the gas-phase reaction Ni(dmap)2 → NiH(dmap) + CH3N(CH3)CH2C(CH3)O, dmap: 1-dimethylamino-2-propoxide | optB88-vdW//ωB97M-V (remark: the same calculation in ωB97M-V missed its lab check on main-group barriers; the saddle lies below the separated products; a ground state's spin is unsure; the products need a change of spin) | activation enthalpy at 298 K (one step): 144.0 kJ/mol
gas-phase reaction Y(OiPr)3 + H2O → Y(OH)(OiPr)2 + iPrOH | PBE0-D3(BJ) (remark: not checked against measurements; the saddle lies below the separated products; the reactants first form a complex; the barrier from the reactants' complex may be much higher) | single-step enthalpy of the transition state relative to separated reactants at 298 K: -84.8 kJ/mol | entropy change from separated reactants to the transition state of one step (298 K, 1 bar): -175 J/(mol K)
the gas-phase reaction Al(N(CH3)2)2Cl → AlH(N(CH3)2)Cl + CH3NCH2 | r²SCAN+rVV10//PBE0-D3(BJ) (remark: the same calculation in ωB97M-V missed its lab check on main-group barriers; the saddle lies below the separated products) | activation enthalpy at 298 K (one step): 158.7 kJ/mol
gas-phase reaction HfCp2Cl2 + SiH3NHSiH3 → Hf(N(SiH3)2)CpCl2 + CpH, second reactant: a molecular model of an imide bridge; surface modeled: silicon nitride | ωB97M-V//ωB97X-D3(BJ) (remark: not checked against measurements) | enthalpy barrier at 298 K with respect to the free reactants on the singlet potential energy surface: 122.1 kJ/mol
gas-phase reaction HfCp2Cl2 + SiF(OH)(OSiH3)2 → Hf(OSiF(OSiH3)2)CpCl2 + CpH, second reactant: a molecular model of a silanol beside a fluoride; surface modeled: silica | PBE0-D3(BJ)//ωB97X-D3(BJ) (remark: not checked against measurements) | enthalpy barrier at 298 K with respect to the free reactants on the singlet potential energy surface: 32.8 kJ/mol
gas-phase reaction AlF3 + H2S → AlF2(SH) + HF | ωB97M-V//PBE0-D3(BJ) (remark: not checked against measurements; the saddle lies below the separated products; the barrier from the reactants' complex may be much higher) | single-step enthalpy of the transition state relative to separated reactants at 298 K: 0.4 kJ/mol | activation Gibbs energy ΔG‡ at 298 K and 1 bar for a single step, with separated reactants as the zero of energy: 42 kJ/mol | activation Gibbs energy ΔG‡ at 500 K and 1 bar for a single step, with separated reactants as the zero of energy: 70 kJ/mol | activation Gibbs energy ΔG‡ at 700 K and 1 bar for a single step, with separated reactants as the zero of energy: 98 kJ/mol
gas-phase reaction PBr3 + NH3 → PBr2(NH2) + HBr | r²SCAN-D4//PBE0-D3(BJ) (remark: not checked against measurements; the barrier from the reactants' complex may be much higher) | single-step enthalpy of the transition state relative to separated reactants at 298 K: 17.5 kJ/mol
gas-phase reaction BBr3 + H2S → BBr2(SH) + HBr | ωB97M-V//PBE0-D3(BJ) (remark: not checked against measurements; the barrier from the reactants' complex may be much higher) | single-step enthalpy of the transition state relative to separated reactants at 298 K: 73.3 kJ/mol | activation Gibbs energy ΔG‡ at 298 K and 1 bar for a single step, with separated reactants as the zero of energy: 115 kJ/mol | activation Gibbs energy ΔG‡ at 500 K and 1 bar for a single step, with separated reactants as the zero of energy: 145 kJ/mol | activation Gibbs energy ΔG‡ at 700 K and 1 bar for a single step, with separated reactants as the zero of energy: 173 kJ/mol
the gas-phase silylation WF6 + Si2H6 → W(SiH3)F5 + SiH3F | PW6B95-D3(BJ)//ωB97X-D3(BJ) (remark: not checked against measurements) | enthalpy barrier at 298 K with respect to the free reactants on the singlet potential energy surface: 175.7 kJ/mol
gas-phase reaction Sn(vinyl)Cl3 → SnHCl3 + C2H2 | PBE0-D3(BJ) (remark: not checked against measurements) | enthalpy of activation at 298 K (one step): 352.1 kJ/mol | entropy of activation at 298 K and 1 bar (one step): -3 J/(mol K)
gas-phase reaction TaCl4(NEt2) → TaHCl4 + EtN=CHMe | PBE0-D3(BJ) (remark: not checked against measurements; the saddle lies below the separated products) | enthalpy of activation at 298 K (one step): 180.5 kJ/mol | entropy of activation at 298 K and 1 bar (one step): -6 J/(mol K)
gas-phase reaction Al(CH3CH(CH2)CH3)3 → AlH(CH3CH(CH2)CH3)2 + CH3C(CH2)CH3 | rev-vdW-DF2//PBE0-D3(BJ) (remark: the same calculation in ωB97M-V missed its lab check on main-group barriers; the saddle lies below the separated products) | activation enthalpy at 298 K (one step): 82.2 kJ/mol
gas-phase reaction Pd(iPr-amd)2 + H2O → Pd(OH)(iPr-amd) + HiPr-amd, iPr-amd: N,N'-diisopropylacetamidinato | ωB97M(2)//PBE0-D3(BJ) (remark: not checked against measurements; the saddle lies below the separated products; the barrier from the reactants' complex may be much higher) | single-step enthalpy of the transition state relative to separated reactants at 298 K: 33.1 kJ/mol
gas-phase reaction Se(OtBu)2 → Se(OH)(OtBu) + Me2C=CH2 | r²SCAN-D4//PBE0-D3(BJ) (remark: not checked against measurements) | enthalpy of activation at 298 K (one step): 182.1 kJ/mol
formation of MoO2Cl and SiCl4 from MoO2Cl2 and SiCl3 via gas-phase abstraction | PBE0-D3(BJ)//ωB97X-D3(BJ) (remark: the same calculation in ωB97M-V missed its lab check on activation energies) | ΔH‡ (298 K, doublet path, vs. separated reactants): -9.7 kJ/mol
gas-phase reaction SnH3(vinyl) → SnH2 + C2H4 | CCSD(T)//PBE0-D3(BJ) (remark: not checked against measurements) | enthalpy of activation at 298 K (one step): 219.7 kJ/mol